Calculated properties

With r²SCAN, we obtain for monoclinic Ga3 Nb2 Ti1 [P2/m, monoclinic] a density of states within about 0.4 eV of the Fermi energy of 0.448 states/eV per atom.

Calculations on BaPdRhGe2 [I-4m2] with r2SCAN+SOC yield a density of states within about 0.4 eV of the Fermi energy of 0.579 states/eV per atom.

Calculations on a tin substitutional on germanium (Sn_{Ge}) (site 1 of 3) in orthorhombic Ca2 Ge4 Ir3 Ni1 [C222, orthorhombic] (1 in 12) with r²SCAN yield a density of states within about 0.4 eV of the Fermi energy of 0.531 states/eV per atom.

Calculations on a copper substitutional on palladium (Cu_{Pd}) (site 4 of 4) in tetragonal In2 Pd9 Y1 [P4/mmm, tetragonal] (1 in 18) with GGA-PBEsol yield a density of states within about 0.4 eV of the Fermi energy of 0.615 states/eV per atom.

Calculations on tetragonal In5 Rh1 [I4/mcm, tetragonal] with GGA-PBEsol yield a density of states within about 0.4 eV of the Fermi energy of 0.404 states/eV per atom.

Calculations on La substituting for Ba in BaPt2Zn2 [I4/mmm] (1 in 5) with r2SCAN+SOC yield a density of states within about 0.4 eV of the Fermi energy of 0.391 states/eV per atom.

With r2SCAN+SOC, we obtain for tetragonal Ir3 Si1 [I4/mcm, tetragonal] a density of states within about 0.4 eV of the Fermi energy of 0.550 states/eV per atom.

Calculations on neutral tin on the gold site (Sn_{Au}) (5-fold site) in tetragonal Au3 Ba2 Ge1 Sn4 [P-4m2, tetragonal] (30-atom cell) with HSEsol yield a density of states within about 0.4 eV of the Fermi energy of 0.294 states/eV per atom.